Computed values

## monoclinic Nb4Co3Ir (space group Pm)
r2SCAN results
remark: doubtful: the cell and its end members may not have kept one structure
mixing energy relative to NbCo and NbIr in the Pnma structure: 18.13 meV atom⁻¹